HSE06 gives C on Si's site next to Te on Si's site in diamond cubic Si (Fd-3m) (charge +1, spin 1/2, about C3v symmetry, nucleus: Si with 4 Si at 2.35 to 2.36 Å, 3.35 Å from the atom with the most spin, mean of 3 alike) (remark: sensitive to the k-mesh; the isotropic part lacks core polarization) a ²⁹Si principal hyperfine coupling constant (smallest in magnitude) of -23.9 MHz, a ²⁹Si hyperfine parameter A2 (principal values ordered by magnitude) of -24.8 MHz and a ²⁹Si A-tensor eigenvalue of greatest magnitude of -36.3 MHz.

HSE06 gives a carbon-on-beryllium substitution in α-BeO (q = -2, C displaced from the lattice site on relaxation, similar to a vacancy–interstitial complex) a minimum principal value of the onsite force-constant tensor Φii of the carbon atom of 9.7 eV/Å², an intermediate principal on-site spring constant k_mid of carbon of 31.8 eV/Å² and an on-site force constant of C along the stiffest direction of 74.2 eV/Å².